low-density a-InGaZnO₄ (ρ = 5.53 g/cm³), In atom (bonded to 5 O; to 6 O without the defect; 2.38 Å from the defect) at an O vacancy (charge +2; the missing O was bonded to 2 In and 1 Zn; nearest metals In at 2.2 Å, In at 2.4 Å, Zn at 2.6 Å, Zn at 3.7 Å and Zn at 3.7 Å) by r2SCAN (remark: such values missed their lab check, which had only other elements; a learned potential made the glass) -> C_Q(¹¹⁵In) -241 MHz, EFG asymmetry parameter η 0.50
am-In₂O₃, In atom (bonded to 6 O at 2.12 to 2.35 Å), sample 2, generated by quenching, no defect introduced by r²SCAN with semicore states (remark: such values missed their lab check, which had only other elements; a learned potential made the glass; the sign means little, as η is near 1) -> C_Q(¹¹⁵In) -183 MHz
amorphous In-Ga-Zn oxide (In:Ga:Zn = 4:2:3), In atom (bonded to 5 O and 1 H; to 5 O without the defect; 2.09 Å from the defect) at interstitial H (charge -1; as H on metal; nearest metals In at 1.7 Å, In at 2.1 Å, Zn at 2.9 Å, Ga at 3.0 Å and In at 3.1 Å) by r2SCAN (remark: such values missed their lab check, which had only other elements; a learned potential made the glass; usually not the lowest form at this charge) -> C_Q(¹¹⁵In) -139 MHz, EFG asymmetry parameter η 0.79
non-crystalline In-Zn oxide of metal composition In:Zn = 1:1, In atom (with a share of the trapped electrons; neighbours O at 2.13, 2.18, 2.18 and 2.45 Å; nearest metal In at 2.80 Å; 5.24 Å from the defect) at interstitial H (charge -1; as a hydroxyl; nearest metals In at 2.6 Å, In at 2.6 Å, Zn at 2.7 Å, In at 2.7 Å and Zn at 2.7 Å) by r2SCAN (remark: such values missed their lab check, which had only other elements; a learned potential made the glass; the structure isn't a minimum in HSE06; it may ionize in a larger cell; metals trap two of the electrons, and in HSE06 such forms are almost never as stable as charge +1; includes a lasting rearrangement of the glass) -> C_Q(¹¹⁵In) -239 MHz, EFG asymmetry parameter η 0.36
non-crystalline In-Ga oxide of metal composition In:Ga = 1:1, In atom (bonded to 6 O at 2.10 to 2.32 Å), sample 1, generated by quenching, no defect introduced by r2SCAN (remark: such values missed their lab check, which had only other elements; a learned potential made the glass) -> C_Q(¹¹⁵In) 249 MHz, EFG asymmetry parameter η 0.62
non-crystalline In-Ga oxide of metal composition In:Ga = 2:1, In atom (bonded to 5 O at 2.06 to 2.27 Å), sample 1, generated by quenching, no defect introduced by r²SCAN with semicore states (remark: such values missed their lab check, which had only other elements; a learned potential made the glass) -> C_Q(¹¹⁵In) -295 MHz
amorphous In-Ga-Zn-O (In:Ga:Zn = 1:1:4), In atom (bonded to 5 O; to 6 O without the defect; 2.55 Å from the defect) at an O vacancy holding two H (charge 0; as two H on metals; the missing O was bonded to 1 In and 3 Zn; nearest metals Zn at 1.9 Å, Zn at 2.1 Å, Zn at 2.3 Å, In at 2.6 Å and Zn at 3.1 Å) by r2SCAN (remark: such values missed their lab check, which had only other elements; a learned potential made the glass) -> C_Q(¹¹⁵In) 139 MHz, EFG asymmetry parameter η 0.71
amorphous In-Ga-Zn-O (In:Ga:Zn = 2:1:2), In atom (with a share of the trapped electrons; neighbours O at 2.10, 2.23, 2.36 and 2.37 Å; nearest metal Zn at 2.81 Å; 5.36 Å from the defect) at interstitial H (charge -1; as a hydroxyl; nearest metals Ga at 2.5 Å, Ga at 2.6 Å, Zn at 2.7 Å, Zn at 2.7 Å and Zn at 3.0 Å) by r2SCAN (remark: such values missed their lab check, which had only other elements; a learned potential made the glass; it may ionize in a larger cell; metals trap two of the electrons, and in HSE06 such forms are almost never as stable as charge +1; includes a lasting rearrangement of the glass) -> C_Q(¹¹⁵In) -314 MHz, EFG asymmetry parameter η 0.61
amorphous In-Ga-Zn-O (In:Ga:Zn = 5:1:3), In atom (bonded to 5 O; 3.69 Å from the defect) at an O vacancy (charge +2; the missing O was bonded to 3 In and 1 Zn; nearest metals In at 2.3 Å, In at 2.3 Å, Zn at 2.6 Å, In at 2.6 Å and In at 3.7 Å) by LAK on r²SCAN geometries (remark: such values missed their lab check, which had only other elements; a learned potential made the glass) -> C_Q(¹¹⁵In) -309 MHz
amorphous In-Ga-Zn oxide (In:Ga:Zn = 2:1:3), In atom (neighbours O at 2.11, 2.23, 2.24, 2.25 and 2.62 Å; H at 1.73 Å; nearest metal Ga at 3.12 Å; 1.73 Å from the defect) at interstitial H (charge -1; as H on metal; nearest metals In at 1.7 Å, Ga at 2.6 Å, Zn at 2.7 Å, Ga at 2.8 Å and Zn at 3.1 Å) by r2SCAN (remark: such values missed their lab check, which had only other elements; a learned potential made the glass; usually not the lowest form at this charge; includes a lasting rearrangement of the glass) -> C_Q(¹¹⁵In) -470 MHz, EFG asymmetry parameter η 0.39
non-crystalline In-Zn oxide of metal composition In:Zn = 2:1, In atom (bonded to 6 O at 2.15 to 2.27 Å), sample 2, generated by quenching, no defect introduced by r²SCAN with semicore states (remark: such values missed their lab check, which had only other elements; a learned potential made the glass) -> C_Q(¹¹⁵In) 97 MHz
amorphous In-Ga-Zn-O (In:Ga:Zn = 3:2:1), In atom (bonded to 5 O; to 6 O without the defect; 2.33 Å from the defect) at an O vacancy (charge 0; the missing O was bonded to 3 In and 1 Ga; nearest metals In at 1.4 Å, Ga at 2.1 Å, In at 2.3 Å, In at 2.6 Å and Zn at 3.3 Å) by r2SCAN (remark: such values missed their lab check, which had only other elements; a learned potential made the glass; it may ionize in a larger cell) -> C_Q(¹¹⁵In) 205 MHz, EFG asymmetry parameter η 0.70